Calculated properties

When rock-salt aluminium phosphide is calculated with WC, the density of electronic states g(E) within roughly 0.2 eV on either side of the Fermi level is 0.328 states/eV per atom and the Fermi velocity averaged over the Fermi surface is 6.631 10⁵ m/s.
When NiFeB2 (Pmn21, #31) (+1.5% uniaxial strain along [100], other dimensions held) is calculated with GGA-PBE (remark: doubtful), the density of electronic states g(E) within roughly 0.2 eV on either side of the Fermi level is 0.327 states/eV per atom.
We ran GGA-PBEsol on TiNbGe2Si2 (C2) (+0.5% uniaxial strain along [100]) and found that its density of electronic states g(E) within roughly 0.2 eV on either side of the Fermi level is 0.275 states/eV per atom, its E_strain is 0.328 meV atom⁻¹ and its uniaxial tensile stress (negative in compression) is 1.474 GPa.
When indium(III) antimonide (P4/nmm, #129) is calculated with LDA (remark: doubtful), the density of electronic states g(E) within roughly 0.2 eV on either side of the Fermi level is 0.340 states/eV per atom and the Fermi velocity averaged over the Fermi surface is 6.212 10⁵ m/s.
We ran GGA-PBEsol on CsCl-type ZnY and found that its density of electronic states g(E) within roughly 0.2 eV on either side of the Fermi level is 1.161 states/eV per atom and its Fermi velocity averaged over the Fermi surface is 2.862 10⁵ m/s.
We ran GGA-PBE on OsV6Ge (Pm-3, #200) (+1.5% uniaxial strain along [110]) and found that its density of electronic states g(E) within roughly 0.2 eV on either side of the Fermi level is 0.871 states/eV per atom, its E_strain is 2.145 meV atom⁻¹ and its uniaxial tensile stress (negative in compression) is 3.431 GPa.
We ran RPBE on MoVN2 (P-6m2, #187) (on the lattice of NbMoN2) and found that its density of electronic states g(E) within roughly 0.2 eV on either side of the Fermi level is 0.554 states/eV per atom and its Fermi velocity averaged over the Fermi surface is 2.841 10⁵ m/s.
When ZrMoN2 (R-3m) is calculated with GGA-PBEsol, the density of electronic states g(E) within roughly 0.2 eV on either side of the Fermi level is 0.517 states/eV per atom and the Fermi velocity averaged over the Fermi surface is 4.951 10⁵ m/s.
When NiAl3 (Pm-3m, #221) is calculated with LDA, the density of electronic states g(E) within roughly 0.2 eV on either side of the Fermi level is 0.463 states/eV per atom and the Fermi velocity averaged over the Fermi surface is 7.377 10⁵ m/s.
When rhombohedral antimony (at 1 GPa) is calculated with r²SCAN+SOC (remark: doubtful), the density of electronic states g(E) within roughly 0.2 eV on either side of the Fermi level is 0.077 states/eV per atom.
When SnCdSe2 (P4/mmm) is calculated with GGA-PBE, the density of electronic states g(E) within roughly 0.2 eV on either side of the Fermi level is 0.196 states/eV per atom and the Fermi velocity averaged over the Fermi surface is 7.015 10⁵ m/s.
We ran GGA-PBEsol on delta-Pd2Al3 (P-3m1) (-1.5% biaxial strain in the (11-20) plane) and found that its density of electronic states g(E) within roughly 0.2 eV on either side of the Fermi level is 0.234 states/eV per atom and its average in-plane normal stress (+ tensile, − compressive) is -4.285 GPa.
When ZrHfC2 (R-3m, #166) (-3.6% biaxial strain in the (0001) plane, other dimensions held) is calculated with GGA-PBEsol, the density of electronic states g(E) within roughly 0.2 eV on either side of the Fermi level is 0.143 states/eV per atom, the E_strain is 65.77 meV atom⁻¹ and the average in-plane normal stress (+ tensile, − compressive) is -25.23 GPa.
We ran GGA-PBE on MoTiN (I-4m2, #119) (+0.8% biaxial strain in the (001) plane) and found that its density of electronic states g(E) within roughly 0.2 eV on either side of the Fermi level is 0.581 states/eV per atom, its E_strain is 1.976 meV atom⁻¹ and its average in-plane normal stress (+ tensile, − compressive) is 3.283 GPa.
We ran rev-vdW-DF2 on AlMoB MAB phase and found that its density of electronic states g(E) within roughly 0.2 eV on either side of the Fermi level is 0.236 states/eV per atom.
When L11 CuNi is calculated with r²SCAN+rVV10 (remark: doubtful), the density of electronic states g(E) within roughly 0.2 eV on either side of the Fermi level is 0.750 states/eV per atom, the spin polarization near EF is -43.30 % and the max. atomic spin moment ms is 0.284 μ_B.
We ran GGA-PBE on BiCu (Fm-3m, #225) and found that its density of electronic states g(E) within roughly 0.2 eV on either side of the Fermi level is 0.454 states/eV per atom and its Fermi velocity averaged over the Fermi surface is 12.06 10⁵ m/s.
When hexagonal argentous oxide (+4.5% biaxial strain in the (0001) plane, other dimensions held) is calculated with LAK, the density of electronic states g(E) within roughly 0.2 eV on either side of the Fermi level is 0.615 states/eV per atom, the Fermi velocity averaged over the Fermi surface is 2.752 10⁵ m/s, the E_strain is 25.75 meV atom⁻¹ and the average in-plane normal stress (+ tensile, − compressive) is 5.210 GPa.
When VTiGe4 (F222, #22) (+0.8% uniaxial strain along [100]) is calculated with GGA-PBE, the density of electronic states g(E) within roughly 0.2 eV on either side of the Fermi level is 0.465 states/eV per atom, the E_strain is 0.490 meV atom⁻¹ and the uniaxial tensile stress (negative in compression) is 1.396 GPa.
When dihafnium nitride (P42/mnm, #136) (+2% biaxial strain in the (001) plane) is calculated with r²SCAN, the density of electronic states g(E) within roughly 0.2 eV on either side of the Fermi level is 0.386 states/eV per atom.
We ran GGA-PBEsol on CuFeLi2O4 (I-4m2, #119) (-0.5% uniaxial strain along [001]) and found that its density of electronic states g(E) within roughly 0.2 eV on either side of the Fermi level is 0.559 states/eV per atom, its spin polarization near EF is -25.49 %, its max. atomic spin moment ms is 2.793 μ_B, its E_strain is 0.064 meV atom⁻¹ and its uniaxial tensile stress (negative in compression) is -0.514 GPa.
We ran PBE+D3(BJ) on Sn2CdMgSe4 (Cmmm, #65) (-0.8% uniaxial strain along [001]) and found that its density of electronic states g(E) within roughly 0.2 eV on either side of the Fermi level is 0.146 states/eV per atom.
We ran GGA-PBE on MoTiC2 (R-3m, #166) (+2.4% uniaxial strain along [0001]) and found that its density of electronic states g(E) within roughly 0.2 eV on either side of the Fermi level is 0.337 states/eV per atom, its Fermi velocity averaged over the Fermi surface is 5.039 10⁵ m/s, its E_strain is 8.104 meV atom⁻¹ and its uniaxial tensile stress (negative in compression) is 10.81 GPa.
We ran LDA on 1T-niobium ditelluride (P-3m1, #164) (+1.12% shear strain between [1-100] and [0001]) and found that its density of electronic states g(E) within roughly 0.2 eV on either side of the Fermi level is 0.635 states/eV per atom, its Fermi velocity averaged over the Fermi surface is 4.691 10⁵ m/s, its E_strain is 0.249 meV atom⁻¹ and its stress in shear is 0.301 GPa.
We ran GGA-PBEsol on HgSbSe2 (P3m1, #156) and found that its density of electronic states g(E) within roughly 0.2 eV on either side of the Fermi level is 0.628 states/eV per atom and its Fermi velocity averaged over the Fermi surface is 2.642 10⁵ m/s.
We ran PBE+U on Pr2MoN2O2 (P-6m2) (at 2.5 GPa) and found that its density of electronic states g(E) within roughly 0.2 eV on either side of the Fermi level is 1.185 states/eV per atom and its max. atomic spin moment ms is 2.002 μ_B.
When WTa (Cmmm, #65) is calculated with RPBE, the density of electronic states g(E) within roughly 0.2 eV on either side of the Fermi level is 0.789 states/eV per atom and the Fermi velocity averaged over the Fermi surface is 6.067 10⁵ m/s.
We ran r²SCAN on famatinite Cu3SbS4 (I-42m) (+2% biaxial strain in the (001) plane) and found that its density of electronic states g(E) within roughly 0.2 eV on either side of the Fermi level is 0.166 states/eV per atom, its E_strain is 3.799 meV atom⁻¹ and its average in-plane normal stress (+ tensile, − compressive) is 1.575 GPa.
We ran r²SCAN on MoRuN2 (P63/mmc) and found that its density of electronic states g(E) within roughly 0.2 eV on either side of the Fermi level is 0.714 states/eV per atom.
When NiPt3GeSi3 (Pm, #6) (-2% uniaxial strain along [100]) is calculated with GGA-PBE, the density of electronic states g(E) within roughly 0.2 eV on either side of the Fermi level is 0.287 states/eV per atom.
When Fe2PtCo (Pmmm) is calculated with revPBE, the density of electronic states g(E) within roughly 0.2 eV on either side of the Fermi level is 1.024 states/eV per atom, the Fermi velocity averaged over the Fermi surface is 3.070 10⁵ m/s, the spin polarization near EF is -57.08 % and the max. atomic spin moment ms is 2.708 μ_B.
When Ti4HfN5 (I4/m, #87) (-0.8% uniaxial strain along [100]) is calculated with GGA-PBE, the density of electronic states g(E) within roughly 0.2 eV on either side of the Fermi level is 0.426 states/eV per atom, the E_strain is 0.976 meV atom⁻¹ and the uniaxial tensile stress (negative in compression) is -3.910 GPa.